* LuAsO4 (Cmcm): PBE theoretical band gap E_g 3.7 eV
* Mg13TlPb5 (P4/mmm): r²SCAN theoretical band gap E_g 0.0 eV
* KGd2CuSe4 (Cmcm): r²SCAN+rVV10 theoretical band gap E_g 1.1 eV
* RbNaPb2S3 (Cc): r²SCAN+rVV10 theoretical band gap E_g 1.7 eV